The recoil ejection of H from the surface of (110)-oriented Si slab with one Si-H bond per top atom, to which 1.6 HCl per nm² is then added (T = 0 K, cell area A = 1.25 nm², outward recoil ⊥ surface, H bound to 1 surface Si, height −1.12 Å relative to the topmost atom) was studied in r²SCAN (remark: Bader's method divides the host's own bonds unreliably), where its average QTAIM charge of the Si atoms directly bonded to it before the impulse equals 1.86 e.